Simulation summary

- HfZrH4 (C2/m, #12): PBE shortest distance between two atoms 2.044 Å
- TiNbGe4 (Amm2, #38), (010) slab, thickness t = 9.3 Å: PBE calculated band gap 0.0 eV
- Ge7Sn3 (Imm2): PBEsol volume 26 Å³ per atom
- Cu2InAlO4 (C2/m, #12), (010) slab, thickness t = 4.6 Å: PBE electron affinity 4.3 eV
- Si4SnGe3 (P-43m, #215): PBEsol transverse speed of sound in a polycrystal 3.496 km/s, elastic Debye temperature 407.5 K
- BiSb5Se3Te6 (Cm, #8): PET-OMAD-S+D3(BJ) (machine-learned potential) (remark: without LO-TO splitting) highest zone-center phonon frequency 172 cm⁻¹
- Sc3RuC4 (Immm, #71): LDA (remark: doubtful: it includes the strain energy of another functional's geometry) formation energy -0.6 eV per atom
- cubic boron phosphide, (110) slab, thickness t = 4.8 Å: r2SCAN (remark: doubtful: it includes the strain energy of another functional's geometry) surface energy 2.1 J/m²
- WZ aluminum arsenide, (10-10) slab, thickness t = 6.9 Å: HSE03 electron affinity 3.7 eV [experimental value: AlAs (zincblende, F-43m): electron affinity = 3.5 eV (298 K)]
- zirconium (Zr), slab model of the (10-10) surface, roughly 11 Å in thickness, outermost Zr sites occupied by Ta: PBEsol density of states within about 0.2 eV of the Fermi level 1.547 states/eV per atom
- GeSi5 (P2/m, #10), N_Ge, substituted fraction x = 1/4: PBEsol substitution energy 0.8 eV
- MgCd4Te5 (Imm2, #44), (100) slab, thickness t = 4.7 Å: PBE surface energy 0.2 J/m²
- Cs3HBr2 (P-6m2), (11-20) surface, 9.8 Å film: PBE+D3 (remark: doubtful: it includes the strain energy of another functional's geometry) surface energy 0.3 J/m²
- NiAgAl2 (R3m, #160): PBE formation energy -0.1 eV per atom
- Au3AgIn (P3m1, #156), (11-20) slab, thickness t = 6.9 Å: LDA work function 4.9 eV
- tantalum diselenide (TaSe2) (P6_3/mmc, #194): rev-vdW-DF2 (remark: doubtful) density of states within about 0.4 eV of the Fermi level 0.655 states/eV per atom
- antimony(III) telluride (Sb2Te3), 2D sheet, -2% in-plane biaxial strain: HSE03 calculated widest gap near the Fermi level 0.973 eV, calculated gap between filled and empty levels 0.973 eV
- FeCo4 (Immm, #71), (001) slab, thickness t = 18.9 Å: MEAM (force field) surface energy 2.1 J/m²
- TiPdSi2 (Pmn2_1, #31), (100) slab, thickness t = 5.9 Å: PBE surface energy 1.1 J/m²
- Sb4Se3Te3 (P-1, #2), Se_Te[0] (6-fold site), 30-atom supercell, referenced to the pure elements: PBE (remark: doubtful: it includes the strain energy of another functional's geometry) formation energy -0.5 eV
- MgAg2SiS4 (I-4), neutral Si-on-S antisite, 32-atom cell, from the pure elements: PET-OMat-S (machine-learned potential) formation energy 3.4 eV
- BaZnAsF (P4/nmm, #129), (100) slab, thickness t = 6.3 Å: PBE ionization potential 3.5 eV
- AlCu (P-6m2, #187): PBE density of states within about 0.2 eV of the Fermi level 0.243 states/eV per atom, mean Fermi velocity 8.279 10⁵ m/s
- TaNbC2 (P-6m2, #187), P_C (next to 3 Nb and 2 Ta), substituted fraction x = 1/16: PBE substitution energy 1.4 eV